r2SCAN+rVV10 run on glassy Si3N4, one He atom, at the saddle point of the hop through one cell's limiting aperture, a ring window of 4 Si and 4 N atoms, centered 1.39 Å from the closest atom of the undeformed glass, nearest contact He–N 2.04 Å (remark: a learned potential made the glass) finished: harmonic wavenumber of the guest with the glass held still (highest mode) = 960 cm-1, harmonic wavenumber of the guest with the glass held still (2nd highest mode) = 550 cm-1
r2SCAN+rVV10 run on a-SiO2 (normal density, bond-switching model), one Kr atom, at the saddle point of the hop through one cell's limiting aperture, a ring window of 7 Si and 7 O atoms, centered 2.27 Å from the closest atom of the undeformed glass, nearest contact Kr–O 2.65 Å (remark: the glass is a bond-switching model) finished: harmonic wavenumber of the guest with the glass held still (highest mode) = 170 cm-1, harmonic wavenumber of the guest with the glass held still (2nd highest mode) = 150 cm-1
r2SCAN+rVV10 run on amorphous phosphosilicate with a 1:8 phosphorus-to-silicon atom ratio (represented by Si32P4O74), one N2 molecule, TS geometry, bottleneck site of one supercell, within a ring formed by 9 Si, 1 P and 10 O atoms, centred 2.15 Å from the closest atom of the undistorted network, shortest contact N···O = 2.56 Å (remark: the glass is a bond-switching model) finished: harmonic wavenumber of the guest with the glass held still (highest mode) = 2490 cm-1, harmonic wavenumber of the guest with the glass held still (2nd highest mode) = 290 cm-1, harmonic wavenumber of the guest with the glass held still (3rd highest mode) = 290 cm-1, harmonic wavenumber of the guest with the glass held still (4th highest mode) = 170 cm-1, harmonic wavenumber of the guest with the glass held still (5th highest mode) = 160 cm-1
r2SCAN+rVV10 run on amorphous organosilicate dielectric (SiCOH) averaging 0.33 methyl groups per silicon atom (simulated as Si30C10O55H30), one Ne atom, at the transition state in the bottleneck of one simulation cell, centered 2.1 Å from the nearest atom of the unperturbed glass, shortest contact Ne···H 2.25 Å (remark: the glass is a bond-switching model) finished: harmonic wavenumber of the guest with the glass held still (highest mode) = 200 cm-1, harmonic wavenumber of the guest with the glass held still (2nd highest mode) = 120 cm-1